{"compound": "BaCaMgAs2", "space_group": "Cmc21", "method": "r2SCAN+rVV10", "volume [Å3/atom]": 27.9}
{"compound": "K2PtCl6-type potassium hexahydridosilicate", "method": "r2SCAN+rVV10", "volume [Å3/atom]": 12.6}
{"compound": "Ag2HgO4Si", "space_group": "#42", "method": "r2SCAN+rVV10", "volume [Å3/atom]": 14.1}
{"compound": "Y2Ir5P2", "space_group": "P4/mmm", "method": "DFT-r2SCAN", "volume [Å3/atom]": 16.1}
{"compound": "Er4C2O", "space_group": "R-3m", "method": "DFT-r2SCAN", "volume [Å3/atom]": 17.8}
{"compound": "Ga3O3N", "space_group": "R-3m", "method": "DFT-r2SCAN", "volume [Å3/atom]": 10.3}
{"compound": "In2PdSr", "space_group": "#63", "method": "DFT-r2SCAN", "volume [Å3/atom]": 24.7}
{"compound": "Pd2S3Tl", "space_group": "#164", "method": "DFT-r2SCAN", "volume [Å3/atom]": 21.7}